First-principles data

Task: estimate the r2SCAN+rVV10 result for iPrOH adsorbed on 4H-SiC(0001), with one OH on each top Si atom (coverage 1.02 per nm², intact) (remark: an idealized termination).
Answer: deformation energy of the surface 0.27 eV, deformation energy of the adsorbate 0.01 eV, interaction energy of the deformed adsorbate and surface -0.88 eV and nonlocal dispersion term of the adsorption energy -0.24 eV

Q: What does r2SCAN ΔSCF on r2SCAN+rVV10 geometries give for an O atom (in C7H5O2Ru; bonded to C; one of 2 alike) of the adsorbed product of the step O-H* + RuCpEt(CO)2 → O-Ru(C5H5)(CO)2* + C2H6 on (101)-oriented α-cristobalite SiO2 with a single-silanol surface concentration of 4.9 × 10¹⁴ cm⁻² (coverage 0.61 per nm²) (remark: not checked against measurements; the product may have lower forms)?
A: The core-level O 1s binding-energy shift (relative to O bonded to C in gaseous RuCpEt(CO)2) is 0.76 eV, the initial-state part of the O 1s shift (relative to O bonded to C in gaseous RuCpEt(CO)2) is 1.30 eV and the final-state (screening) part of the O 1s shift (relative to O bonded to C in gaseous RuCpEt(CO)2) is -0.54 eV.

Q: What does HISS + transition-state theory with a kT/h prefactor give for a C dangling bond back-bonded to three Si atoms near the interface of SiO2 on the polar (0001) and (000-1) faces of 4H-SiC (0.8 Å into the 4H-SiC from interface 2, the C face, (000-1), of 4H-SiC against SiO2, total charge 0, reaction: C-H → bare C + H on a nearby anion) (remark: one path at one site in one model; the same calculation in HSE06 missed its lab check)?
A: The log10 of the zero-point-corrected forward rate per second (at 125 °C) is -23.4, the log10 of the zero-point-corrected forward rate per second (at 400 °C) is -8.3, the log10 of the zero-point-corrected reverse rate per second (at 125 °C) is 7.3 and the log10 of the zero-point-corrected reverse rate per second (at 400 °C) is 9.8.

Q: What does ωB97X-D3(BJ) give for gaseous Mo(O)HCl (name: chlorohydridooxomolybdenum)?
A: The Mo-O distance is 1.643 Å, the Mo-H distance is 1.721 Å, the Mo-Cl distance is 2.277 Å, the Cl-Mo-H angle is 120 degrees, the Cl-Mo-O angle is 128 degrees and the H-Mo-O angle is 112 degrees.

Q: What does r2SCAN-D4//rev-vdW-DF2 give for the sublimation 2 PbBr2(s) → Pb2Br4(g) (chain structure, space group Pnma, 4 formula units per primitive cell) (remark: the same calculation in rev-vdW-DF2 missed its lab check on differences between like compounds)?
A: The static sublimation energy (no vibrations) is 214.0 kJ/mol and the sublimation enthalpy at 298 K is 209.2 kJ/mol.

Task: estimate the binary-encounter-Bethe (BEB) theory on Hartree-Fock orbitals with an ωB97M-V threshold result for gaseous B(SH)3 (name: tris(sulfanyl)borane) (remark: not checked against measurements).
Answer: total electron-impact ionization cross section at 10 eV 0.0657 Å², total electron-impact ionization cross section at 12 eV 0.817 Å², total electron-impact ionization cross section at 15 eV 2.65 Å², total electron-impact ionization cross section at 20 eV 5.90 Å², total electron-impact ionization cross section at 30 eV 10.0 Å² and total electron-impact ionization cross section at 50 eV 13.0 Å²

Q: What does DFT (LDA) give for monoclinic (P21/c) Hf0.5Zr0.5O2 with Ca on 3.12% of the cation sites and compensating vacancies on 1.56% of the O sites (clamped to the polar phase's (001) plane at +3% biaxial strain, in its own lowest orientation, one quasi-random Zr16Hf15CaO63 cell) (remark: not checked against measurements)?
A: The shortest edge of the pseudocubic cell is 5.061 Å, the middle edge of the pseudocubic cell is 5.151 Å and the longest edge of the pseudocubic cell is 5.355 Å.

Q: What does transition-state theory on RPBE//r2SCAN+rVV10 give for the reaction SiH3* → SiH2* + H* (decomposition of an adsorbed fragment; the group's H moves to a surface Si atom that is three or more bonds from its site, and its Si atom bonds to a surface Si atom that is two bonds from its site) at the two atoms of one dimer (Si-SiH3 and Si-H) on otherwise clean Si(001)-2×1 with in-plane strain ε∥ = +1.5% (2.44 nm² cell) (remark: r2SCAN+rVV10 missed its lab check on barriers; a bare dimer is flat rather than buckled in some state; a lower path may exist; a spin crossing wasn't calculated; on this stretched face a flat dimer may be lower)?
A: The log10 of the rate constant of crossing the barrier in s⁻¹ (400 °C) is 4.7, the log10 of the rate constant of crossing the barrier in s⁻¹ (600 °C) is 6.5, the log10 of the rate constant of crossing the barrier in s⁻¹ (800 °C) is 7.7 and the log10 of the rate constant of crossing the barrier in s⁻¹ (1000 °C) is 8.5.

Task: estimate the scalar-relativistic ωB97M-V result for the isolated neutral Ag–Pb diatomic system (lowest electronic state found, relative to the separate atoms) (remark: not checked against measurements; lacks spin-orbit coupling, which matters here).
Answer: interaction energy (2 Å apart) 2.804 eV, interaction energy (2.2 Å apart) -0.024 eV and interaction energy (2.4 Å apart) -1.174 eV

Q: What does r2SCAN + Boltzmann transport with a constant mean free path give for Li2Pd3B (space group P4_332) (r2SCAN structure) (remark: this method missed its lab check)?
A: The apparent carrier density from the size of the mean Hall coefficient at 295 K is 0.971 ×10²² cm⁻³ and the Hall mobility at 295 K per nm of mean free path is 2.79 cm²/(V s).

Q: What does LAK give for TiGeSb (space group P4/nmm) (r2SCAN structure)?
A: The mean Fermi velocity is 5.79 ×10⁵ m/s.

Task: estimate the r2SCAN on r2SCAN+rVV10 geometries result for a freestanding (112)-oriented tetragonal Hf0.5Zr0.5O2 (P42/nmc) thin film with a thickness of 8 cation layers (indexed on a 3.6 × 3.6 × 5.2 Å cell, Hf and Zr in alternate planes, with 3 HF taken up on each face per 37 Å² cell) (remark: not checked against measurements; it may have no barrier to the lower form; rough, as the bare film leaves this phase; only metastable).
Answer: energy change from the bare film (per HF taken up, negative if favorable) -1.959 eV

Task: estimate the harmonic transition-state theory on RPBE//rev-vdW-DF2 result for SiBr2Cl2(ads) → SiBrCl2(ads) + Br(ads) on Si-terminated tetragonal WSi2(112).
Answer: log10 of the backward rate constant in s⁻¹ (300 °C, per site at unit coverages) -6.4 and log10 of the reaction probability per collision from the gas (300 °C) -12.2

Task: estimate the LAK ΔSCF on r2SCAN geometries result for an O atom (bonded to 2 Hf at 2.03 to 2.29 Å and 1 Zr at 2.07 Å; 4.4 Å into the orthorhombic Hf0.5Zr0.5O2 from the electrode's outer plane that the polarization points away from) in a stack of orthorhombic Hf0.5Zr0.5O2 film between (001)-oriented tungsten electrodes (remark: atoms' shifts narrowly missed their lab check; one small model of the interface; the oxide's binding energies are probably too high).
Answer: core-level O 1s binding energy (from the Fermi level, calibrated to one measured line) 530.77 eV

Q: What does ωB97X-D3(BJ) give for the product complex (PC) for the ligand exchange SiF4(g) + Al(CH3)2Cl(g) → SiClF3(g) + Al(CH3)2F(g) (singlet)?
A: The Si-F distance (bond that the reaction breaks) is 2.82 Å, the Si-F Mayer bond order (bond that the reaction breaks) is 0.07, the Al-Cl distance (bond that the reaction breaks) is 3.94 Å, the Al-Cl Mayer bond order (bond that the reaction breaks) is 0.00, the Si-Cl distance (bond that the reaction forms) is 1.99 Å and the Si-Cl Mayer bond order (bond that the reaction forms) is 1.33.

Task: estimate the PBE0-D3(BJ)//ωB97X-D3(BJ) result for the gas-phase dissociation InHBr → InBr + H (remark: not checked against measurements).
Answer: bond dissociation energy at 0 K 0.81 eV

Task: estimate the r2SCAN + T-matrix and Boltzmann transport result for gallium vacancies in ZnInGaO4 (space group R3m) (ordered model, charge -3, no free-carrier scattering, 1e20 defects/cm³, averaged over directions) (remark: this method missed its lab check on dopants that give free carriers; the defect's scattering is probably a little low; the real, disordered material conducts heat much less well; probably a little high, from the phonon mesh; a lower structure may have been missed; this charge state may not be the stable one).
Answer: reduction of the lattice thermal conductivity at 300 K 31 % and added thermal resistivity at 300 K 18 m K/kW

Task: estimate the r2SCAN on r2SCAN+rVV10 geometries result for reacted SiMe2(NMe2)2 (split into C4H12NSi (on Al and O) and C2H6N (on Al)) on bare α-Al2O3 (0001) substrate (coverage 0.73 per nm²) (remark: other products may be lower).
Answer: shift of the vacuum level by the adsorbate (relative to the adsorbate-free surface) -0.26 eV

Task: estimate the r2SCAN+rVV10//rev-vdW-DF2 result for Al(N(CH3)2)3I adsorbed on the Al-terminated Al3Ta(110) surface (remark: the same calculation in rev-vdW-DF2 missed its lab check).
Answer: formation energy (against Al(s), CH4(g), NH3(g), HI(g) and H2(g)) 1.36 eV

Q: What does ωB97M-V/SMD//B3LYP-D4 give for Si–O bond cleavage in Si(OH)3-OSiH3 (SiO2 cluster model) by HF with acetic acid in aqueous solution (3 further explicit waters, etchant at 1 mol/L, its parts already together, associative path) (remark: this method missed its lab check)?
A: The Gibbs energy barrier at 25 °C (largest rise from the reactants or any minimum reached first) is 46.2 kJ/mol and the log10 of the Eyring rate per bond in s⁻¹ (25 °C, 1 mol/L of preassociated etchant) is 4.7.

Q: What does r2SCAN ΔSCF on r2SCAN+rVV10 geometries give for a Hf atom (bonded to 4 O, and to 3 O of the surface) of intact adsorbed Hf(OMe)4 on amorphous HfO2 with 6.7 OH per nm² (coverage 0.84 per nm²) (remark: its lab check passed, but had no case like this; one small patch, and a learned potential made the glass; its calibration, in a metal, may not carry over; less sure for a transition metal in a compound)?
A: The core-level Hf 4f7/2 binding energy (from the vacuum level of the adsorbate-free surface, calibrated to one measured line) is 21.28 eV.

Q: What does transition-state theory on rev-vdW-DF2//r2SCAN+rVV10 give for the reaction N-H* + MoF6 → N-MoF5* + HF at a full inhibitor layer of acetic acid (bound by AcOH + NH2* → C2H3O2* + NH3; 4.3 per nm²) on amorphous Si3N4 with 4.3×10¹⁴ cm⁻² NH2 and 4.3×10¹⁴ cm⁻² NH (1.16 nm² cell, gas at 10 Pa) (remark: not checked against measurements; its edge-sharing tetrahedra may be unusually reactive; one patch of a glass that a learned potential made; the slab has a lower form; with estimated vibrations)?
A: The Arrhenius activation energy of the reaction from the adsorbed state (400 °C) is 1.09 eV, the log10 of the rate constant of the reaction from the adsorbed state in s⁻¹ (400 °C) is 3.1, the log10 of the reverse rate constant in s⁻¹ (400 °C) is 2.9, the Arrhenius activation energy of desorption of the gaseous product (400 °C) is 0.34 eV, the log10 of the rate constant of desorption of the gaseous product in s⁻¹ (400 °C) is 13.0 and the log10 of the reaction probability per collision (400 °C) is -10.0.

Q: What does RPBE give for grain-boundary Ag in fcc Cu (Σ9 asymmetric tilt, planes (111)/(-1-15), axis [1-10]) (one solute atom per 1.00 nm²) (remark: only its sign in r2SCAN was checked against measurements)?
A: The Rice-Wang change in the work of separation per solute atom (negative if embrittling) (solute at its most stable site on either fracture surface) is -0.29 eV.

Q: What does one-shot HSE06 on r2SCAN+rVV10 orbitals and geometries give for free-standing wz-ZnO(11-20) (bulk space group P6_3mc, thickness of 10 cation layers) (with 2 H2O taken up on each face per 29 Å² cell) (remark: not checked against measurements)?
A: The energy relative to the bulk wurtzite (P63mc) phase and free H2O at 0 K is -33.4 meV per cation.